crystal & symmetry & system & method & remark & result \\
\hline
willemite-II N4Si3 & I-43d & neutral N vacancy defect, 56-atom simulation cell & DFT (PBEsol) & - & cell spin magnetic moment 1 μB; largest atomic spin magnetic moment 0.045 μB \\
rhombohedral O3V2 & - & - & DFT (PBE) & doubtful & average DOS within approximately ±0.2 eV of the Fermi level 0.262 states/eV per atom; electron spin polarization in an energy window around E_F 36.81 % \\
In3Ru & P4_2/mnm & - & PET-OMAD-S (machine-learned potential) & - & mean atomic volume 22 Å^3/atom \\
B2 CoTi & - & (110) facet, 4.2-Å-thick slab & DFT (PBE) & - & WF 4.0 eV \\
karrooite (MgO5Ti2) & Cmcm & (001) facet, 5.1-Å-thick slab & DFT (PBE) & - & ionisation energy 6.0 eV \\
C2HfNb & R-3m & (10-10) facet, 4.6-Å-thick slab & DFT (PBE) & doubtful: it includes the strain energy of another functional's geometry & γ_surf 3.8 J/m² \\
diamond-cubic Ge & Fd-3m & (001) surface, 18.7 Å film, hydrogen-capped & rSCAN & doubtful: it includes the strain energy of another functional's geometry & surface energy γ relative to the bulk crystal and gas-phase H2 0.565 J/m² \\
CrH2 & Fm-3m & - & AM05 & not the ground state & average DOS within approximately ±0.4 eV of the Fermi level 0.650 states/eV per atom; electron spin polarization in an energy window around E_F 20.23 %; largest atomic spin magnetic moment 0.821 μB \\